Al4PAs2Sb in Pm, -1.5% biaxial strain in the (010) plane by GGA-PBEsol → energy relative to the unstrained structure 4.676 meV/atom, direction-averaged in-plane stress σ$_{ip}$ (positive for tension) -2.064 GPa
α-quartz silica in P3$_2$21, +1% biaxial strain parallel to (0001) by LAK → energy relative to the unstrained structure 0.269 meV/atom, direction-averaged in-plane stress σ$_{ip}$ (positive for tension) 0.995 GPa